AlGaN2 (space group P3m1) by GGA-PBEsol (remark: doubtful: the cell and its end members may not have kept one structure) → alloy formation enthalpy from the P63mc parent compounds AlN and GaN 7.910 meV/atom
AlGa3N4 (space group P3m1, #156) by GGA-PBEsol (remark: doubtful: the cell and its end members may not have kept one structure) → alloy formation enthalpy from the P63mc parent compounds AlN and GaN 5.203 meV/atom